Calculated properties

cadmoselite (cadmium selenide), Pb_Cd by r2SCAN+rVV10 with HSE06 band edges (remark: spin-orbit coupling matters here, and is left out; a charge may not be stable) → transition level above valence band (+2/+1) 0.16 eV, transition level below conduction band (+2/+1) 1.43 eV
cubic calcium fluoride, (Na_Ca + Na_Ca) complex, ground-state structure at each charge state q by DFT-r2SCAN (remark: the supercell may bias an open shell's anisotropy; not checked against measurements) → lowest principal value of the elastic dipole (positive if it expands the crystal) (charge -1, Fermi level at the valence band top) -1.6 eV, middle principal value of the elastic dipole (positive if it expands the crystal) (charge -1, Fermi level at the valence band top) 3.7 eV, highest principal value of the elastic dipole (positive if it expands the crystal) (charge -1, Fermi level at the valence band top) 3.7 eV
otherwise clean InAs(110) surface, reaction Ga(CH3)2* → GaCH3* + CH3* (decomposition of an adsorbed fragment; the group's CH3 moves to a surface In atom that is bonded to its site, and its Ga atom bonds to a surface As atom that is two bonds from its site) at two bonded surface atoms (In-CH3 and As-Ga(CH3)2), surface cell area 1.57 nm² by RPBE//r2SCAN+rVV10 (remark: r2SCAN+rVV10 missed its lab check on barriers) → activation barrier 0.82 eV, reverse barrier 0.35 eV
a-HfO2 (6.7 OH/nm²), reaction O-H* + AlMe2Cl → O-AlMeCl* + CH4 (first ligand exchange), 1.19 nm² surface cell by RPBE//r2SCAN+rVV10 (remark: not checked against measurements; one patch of a glass that a learned potential made; other bonds change too) → reaction energy (from the separated reactants to the separated products) -2.45 eV, reaction energy (from the separated reactants to the adsorbed products, before desorption) -2.37 eV, desorption energy of the gaseous product -0.08 eV
interfacial Ge dangling bond (Si₂Ge back-bonds) at SiO2 on unstrained Si0.5Ge0.5(001), 0.5 Å into the Si0.5Ge0.5 from interface 2, total charge 0, reaction: Ge-H → H in one of that atom's back bonds by HISS (remark: one path at one site in one model; the same calculation in HSE06 missed its lab check) → forward barrier 1.66 eV
diamond-cubic Ge [Fd-3m], N on Ge's site next to Si on Ge's site, at the measured lattice, charge 0, spin 1/2, about Cs symmetry, nucleus: N with 1 Si at 1.80 Å and 2 Ge at 1.99 to 2.00 Å, part of the defect, 3.02 Å from the atom with the most spin by DD-PBE0 on HSE06 geometries → isotropic ¹⁴N hyperfine coupling a 40.8 MHz, axial ¹⁴N hyperfine coupling b (A∥ = a + 2b) 2.88 MHz, quadrupole coupling eQVzz/h of ¹⁴N -3.41 MHz, net spin on the atom (in its Voronoi cell) 0.086 electrons
a-InGaO (In:Ga = 1:5), O atom (bonded to 3 Ga at 1.83 to 1.90 Å), undefected host, quenched structure no. 4 by DFT-r2SCAN (remark: such values missed their lab check; a learned potential made the glass) → quadrupole coupling C_Q of ¹⁷O 5.90 MHz, field-gradient asymmetry η 0.35
low-density non-crystalline InGaZnO4 (mass density 5.24 g/cm³), O atom (bonded to 2 Ga and 1 Zn; 3.98 Å from the defect) at an O vacancy (charge +2; the missing O was bonded to 1 In and 2 Ga; nearest metals Ga at 2.0 Å, In at 2.6 Å, Zn at 2.8 Å, Ga at 2.8 Å and Ga at 3.2 Å) by HSE06 on r2SCAN geometries (remark: such values missed their lab check; a learned potential made the glass; includes a lasting rearrangement of the glass; the sign means little, as η is near 1) → quadrupole coupling C_Q of ¹⁷O 5.49 MHz
nickel [Fm-3m], [011] step on the (100) surface, unreconstructed monolayer-high step modeled by a (11 -1 1) vicinal slab with 13.5 Å terraces, at the Ni site having 10 neighbors within a radius of 2.94 Å by DFT-PBEsol → outward displacement from the bulk site (normal to the vicinal surface) 0.07 Å, mean change in its bond lengths from the bulk -0.1 %, centre of its occupied d states (relative to the Fermi level) -1.89 eV, atomic magnetic moment 0.67 μB
baddeleyite (zirconia), (Ta_Zr + Mg_Zr) complex, charge 0, spin 1/2, about C1 symmetry, nucleus: Mg with 6 O at 2.08 to 2.24 Å, part of the defect, 2.18 Å from the atom with the most spin by DD-PBE0 on HSE06 geometries (remark: this charge is never the stable one) → net spin on the atom (in its Voronoi cell) -0.003 electrons
gaseous Si(vinyl)4, name: tetravinylsilane by binary-encounter-Bethe (BEB) theory on G0W0 levels//ωB97X-D3(BJ) (remark: not checked against measurements) → electron-impact ionization rate coefficient (Maxwellian electrons, kT = 2 eV) 6.9e-16 m³/s, electron-impact ionization rate coefficient (Maxwellian electrons, kT = 3 eV) 5.6e-15 m³/s, electron-impact ionization rate coefficient (Maxwellian electrons, kT = 5 eV) 3.5e-14 m³/s, electron-impact ionization rate coefficient (Maxwellian electrons, kT = 10 eV) 1.8e-13 m³/s
the reaction iPr-dad* → CH3CH(CH3)NCHCH* + CH3CH(CH3)N* on Ni/Si-terminated NiSi(010) (axes b < a < c), iPr-dad: 1,4-diisopropyl-1,4-diazabutadiene by rev-vdW-DF2 → N-C distance in the transition state (breaking bond) 2.09 Å, magnitude of the transition state's imaginary frequency (rigid slab) 355 cm-1, net Bader charge on the adsorbate in the transition state -1.98 e, zero-point correction to the forward barrier -0.08 eV
Ce:ZrO2 in the antipolar Pbca phase, 12.5 cation% Ce, lattice-matched to the polar phase's (001) plane under +2% biaxial strain, own minimum-energy orientation, cation disorder from a single Zr28Ce4O64 SQS by DFT-r2SCAN (remark: not checked against measurements) → shortest edge of the pseudocubic cell 5.019 Å, middle edge of the pseudocubic cell 5.226 Å, longest edge of the pseudocubic cell 5.429 Å
Ag_Ru substitution at the Σ3 (111)[1-10] STGB in CsCl-type RuAl, areal solute density 1.62 atoms/nm² by LAK + Landauer transport (remark: the same calculation in r2SCAN missed its lab check on pure metals' clean boundaries; the solute hardly binds there; the solute's site lies off the boundary plane; may not be converged) → specific resistance added to the clean boundary's 0.030 fΩ m², specific resistance 1.55 fΩ m², mean electron reflection probability 68.3 %, Landauer conductance per area 0.4391 ×10¹⁵ S/m²
Ti at the coincidence-site interface joining W(001) to TiN(001), 0.80 nm² of interface per solute atom, surface cell ratio 8:9, relative rotation 45°, residual TiN strain -0.2% / -0.2% by DFT-r2SCAN (remark: not checked against measurements; an idealized interface, with no sites tried inside the TiN) → free-surface segregation energy from a substitutional site in bulk W (negative if bound) (solute on the W fracture surface) -0.99 eV
bixbyite yttrium oxide, (Si_Y + Si_Y) complex, charge +1, spin 1/2, on the Y site with 6 O at a mean 2.28 Å and the Y site with 6 O at a mean 2.28 Å, about C1 symmetry, nucleus: O with 4 Y at 2.22 to 2.39 Å, 2.39 Å from the atom with the most spin by DFT-HSE06 (remark: this charge is never the stable one) → principal ¹⁷O hyperfine value (smallest in size) -13.5 MHz, principal ¹⁷O hyperfine value (middle in size) -13.8 MHz, principal ¹⁷O hyperfine value (largest in size) -23.7 MHz, core-polarization part of the isotropic ¹⁷O hyperfine coupling 2.18 MHz
Al2O3 layer on the (0001) surface of Al0.25Ga0.75N, Al atom (bonded to 5 O at 1.78 to 1.96 Å; bonded to the added O; 1.7 Å into the amorphous Al2O3 from the interface at the Ga face (0001) of Al0.25Ga0.75N) at a Ga dangling bond (backed by three N) with added OH (charge 0; 0.3 Å into the amorphous Al2O3 from the interface at the Ga face (0001) of Al0.25Ga0.75N) in a stack by r2SCAN ΔSCF on HSE06 geometries (remark: atoms' shifts narrowly missed their lab check; one small model of the interface; the glass has partly ordered; the frozen core made Al's shifts 12% off in test molecules; includes this model's interface dipole) → core-level Al 2p binding-energy shift (relative to the mean line inside the Al0.25Ga0.75N without the defect) 1.13 eV
gaseous GeMe3(NiPr2), name: (diisopropylamino)trimethylgermane by ωB97M-V//ωB97X-D3(BJ) → change in the cation's energy on relaxing from the neutral's geometry -0.44 eV
amorphous In-Ga-Zn oxide (In:Ga:Zn = 2:1:1), O atom (bonded to 3 In, 1 Ga and 1 Zn at 1.90 to 2.60 Å), defect-free, quenched sample 8 by DFT-r2SCAN (remark: such values missed their lab check; a learned potential made the glass; the sign means little, as η is near 1) → quadrupole coupling C_Q of ¹⁷O 1.57 MHz, field-gradient asymmetry η 0.95
niobium carbide [Fm-3m], Os_C, chemical potentials bounded by the elemental phases or spontaneous vacancy formation, competing compounds not considered by optB86b-vdW on r2SCAN geometries (remark: not checked against measurements) → solution energy (Nb-rich, Os from bulk Os) 5.95 eV, solution energy (C-rich, Os from bulk Os) 6.08 eV
product complex of the gas-phase protolysis Ta(N(CH3)2)5 + HI → Ta(N(CH3)2)4I + HN(CH3)2, singlet state by PW6B95-D3(BJ)//ωB97X-D3(BJ) (remark: not checked against measurements) → enthalpy at 298 K relative to the separated reactants -155.0 kJ/mol
Fe/Ru(0001) (single adatom, B step, triangular microfacet) by transition-state theory on RPBE with PBEsol's prefactor (remark: the same calculation in r2SCAN+rVV10 missed its lab check on barriers) → rate per path of descending the step by a hop (25 °C) 110 s⁻¹, rate per path of descending the step by a hop (100 °C) 13000 s⁻¹, rate per path of descending the step by a hop (250 °C) 3.2e+06 s⁻¹, rate per path of descending the step by a hop (400 °C) 6.6e+07 s⁻¹
aluminum nitride, (H_i + Zr_Al) complex, charge -1, spin 1/2, about Cs symmetry, nucleus: Al with 4 N at 1.85 to 1.91 Å, 3.06 Å from the atom with the most spin by DFT-HSE06 → quadrupole coupling eQVzz/h of ²⁷Al 1.53 MHz, field-gradient asymmetry η 0.65, net spin on the atom (in its Voronoi cell) 0.016 electrons, net s spin on the atom (in its PAW sphere) 0.003 electrons, net d spin on the atom (in its PAW sphere) 0.005 electrons
amorphous In-Ga-Zn oxide (In:Ga:Zn = 2:3:1), O atom (bonded to 2 In and 1 Ga; to 2 In and 2 Ga without the defect; 2.41 Å from the defect) at an O vacancy (charge 0; the missing O was bonded to 1 In and 2 Ga; nearest metals Ga at 1.6 Å, In at 1.7 Å, Ga at 2.2 Å, Zn at 2.9 Å and In at 3.1 Å) by LAK on r2SCAN geometries (remark: such values missed their lab check; a learned potential made the glass; the sign means little, as η is near 1) → quadrupole coupling C_Q of ¹⁷O -4.59 MHz